Calculated properties

| compound | space group | system | theory | remark | orientationally averaged effective hole mass (harmonic average) [m₀] |
|---|---|---|---|---|---|
| Ag2CO3 | P63/mmc, No. 194 | in the Na2CO3 lattice | PBE | doubtful | 1.486 |
| BaSrZr2O6 | Amm2 | +3% shear strain between [010] and [001] | optB86b-vdW | doubtful | 1.468 |